Computed values

HfZrO4 (Pc), C on O's site next to Ti on Hf's site, polar orthorhombic phase, Hf and Zr in alternate (001) planes, charge -2, at a 4-fold site of O, C1 symmetry; HSE06 at r2SCAN's lattice; bond length C-Ti (at the defect) 1.855 Å